Calculated properties

1. InGa2P3 (P-4m2), B substituting for Ga (site 2 of 2), 1 in 16: GGA-PBEsol theoretical widest gap near the Fermi level 0.909 eV, theoretical gap between filled and empty levels 0.909 eV
2. Sc4Rh2PdZn (R-3m), Ti substituting for Sc (next to 1 Pd, 4 Rh and 3 Zn), 1 in 16: HSE density of states within about 0.4 eV of the Fermi level 0.463 states/eV per atom
3. intermetallic CaLaPdAu(1 1 0) surface (F-43m, #216), film thickness 7.6 Å: rMS-RPBEl density of states within about 0.2 eV of the Fermi level 0.727 states/eV per atom
4. Ir4BiAs3S4 (R3): HSE formation energy -0.64 eV per atom
5. intermetallic CaCoNi2Ga4(11-20) surface (R-3m, #166), film thickness 6.0 Å: HSE work function 4.17 eV
6. barium selenide BaSe3 (P21212, #18), point defect Br_Se (site 2 of 3), site fraction 1/24: r2SCAN+D4 (remark: doubtful) substitution energy -0.75 eV
7. intermetallic Ta3Mo2Rh (Cmmm, #65): r²SCAN lattice constant a 4.512 Å, lattice constant b 13.48 Å, lattice constant c 3.225 Å, density 14.18 g/cm³, mean distance to the nearest neighbour 2.753 Å, shortest distance between two atoms 2.734 Å
8. Au2Sb (P63/mmc), (11-20) surface, 10.4 Å film: rev-vdW-DF2 work function 4.92 eV
9. magnesium palladium antimonide Mg2Pd3Sb (P-3m1, #164): r²SCAN lattice constant a 4.535 Å, lattice constant c 11.18 Å
10. zirconium mercury sulfide ZrHgS2 (C2/c, #15), (1 0 0) surface, film thickness 6.2 Å: rMGGAC ionization energy 5.45 eV
11. calcium gallium oxide CaGa4O7 (C2/c, #15), point defect Cu_Ga (site 2 of 2), site fraction 1/8: PBEsol+U+D3(BJ) net spin moment of the cell 2 μB, largest spin moment on one atom 0.888 μB
12. Pt2Ge (P31m), Nb substituting for Pt (11-fold site), 1 in 18: HSE (remark: doubtful: it includes the strain energy of another functional's geometry) substitution energy 0.50 eV
13. intermetallic Zr6GaBi2 (P-62m, #189), point defect Va_Zr^{0} (12-fold site), 27-atom simulation cell, with respect to the elemental phases: DFT-LDA (remark: doubtful: it includes the strain energy of another functional's geometry) formation energy 2.85 eV
14. Heusler ScPd2Sn (Fm-3m): TM density of states within about 0.4 eV of the Fermi level 0.474 states/eV per atom
15. Ca3Mg4Y2 (P-3m1), (11-20) surface, 11.0 Å film: HISS density of states within about 0.2 eV of the Fermi level 0.847 states/eV per atom
16. intermetallic IrCo(11-20) surface (P-6m2, #187), film thickness 7.9 Å: GGA-PBEsol work function 4.80 eV
17. β-K2SO4-type Ba2SiO4, point defect In_Si, site fraction 1/4: GGA-PBEsol net spin moment of the cell 0.999 μB, largest spin moment on one atom 0.361 μB
18. Sc5ZrIn4 (P4/mmm), (110) surface, 4.6 Å film: HSE12s work function 3.69 eV
19. intermetallic Y4AuCu2Zn (R-3m, #166): r²SCAN density of states within about 0.4 eV of the Fermi level 0.640 states/eV per atom
20. Fe2CoGe (F-43m): TM density of states within about 0.4 eV of the Fermi level 0.521 states/eV per atom, spin polarisation near the Fermi level 18.15 %, largest spin moment on one atom 2.646 μB
21. intermetallic LaNi2Ga(10-10) surface (P63/mmc, #194), film thickness 7.2 Å: PET-OMat-S (machine-learned potential) surface energy 1.47 J/m²
22. intermetallic Ni5Cu3In4 (P3m1, #156), point defect Au_Cu (next to 5 In and 9 Ni), site fraction 1/9: r²SCAN substitution energy 0.18 eV
23. tugtupite (AlBeNa4Si4O12Cl), point defect Si_i^{0}, 46-atom simulation cell, with respect to the elemental phases: GGA-PBEsol formation energy 4.28 eV
24. SnPb4SSe4(11-20) surface (R3m, #160), film thickness 8.5 Å: HSE surface energy 0.20 J/m²